Calculations on a single Fe adatom at a type-A step edge (square microfacet) of Pd(111) with transition-state theory on PBEsol (remark: the same calculation in r2SCAN+rVV10 missed its lab check on barriers; the adatom is metastable, as it's lower once it enters or rearranges the surface) yield a rate per path of hopping on the terrace (25 °C) of 1.5e+10 s⁻¹, a rate per path of hopping on the terrace (100 °C) of 4.4e+10 s⁻¹ and a rate per path of hopping on the terrace (250 °C) of 1.5e+11 s⁻¹.
With transition-state theory on r²SCAN+rVV10, we obtain for a single Hf adatom at a type-A step edge (square microfacet) of Cu(111) (remark: this method missed its lab check on barriers; the adatom is metastable, as it's lower once it enters or rearranges the surface; only a scale, as the barrier is under 3 kT) a rate per path of hopping on the terrace (25 °C) of 1.5e+11 s⁻¹, a rate per path of hopping on the terrace (100 °C) of 2.3e+11 s⁻¹, a rate per path of hopping on the terrace (250 °C) of 3.9e+11 s⁻¹ and a rate per path of hopping on the terrace (400 °C) of 5.2e+11 s⁻¹.
Calculations on a single Rh adatom at a type-A step edge (square microfacet) of Pt(111) with transition-state theory on r²SCAN+rVV10 with PBEsol's prefactor (remark: this method missed its lab check on barriers; functionals disagree on its spin; the slab's magnetism may be an artefact) yield a rate per path of hopping on the terrace (25 °C) of 1.9e+09 s⁻¹, a rate per path of hopping on the terrace (100 °C) of 8.1e+09 s⁻¹, a rate per path of hopping on the terrace (250 °C) of 4.2e+10 s⁻¹ and a rate per path of hopping on the terrace (400 °C) of 1e+11 s⁻¹.
Calculations on Co/Ir(100), single adatom at a close-packed step with transition-state theory on r²SCAN+rVV10 (remark: this method missed its lab check on barriers) yield a rate per path of hopping on the terrace (25 °C) of 0.00044 s⁻¹, a rate per path of hopping on the terrace (100 °C) of 0.75 s⁻¹, a rate per path of hopping on the terrace (250 °C) of 3600 s⁻¹ and a rate per path of hopping on the terrace (400 °C) of 400000 s⁻¹.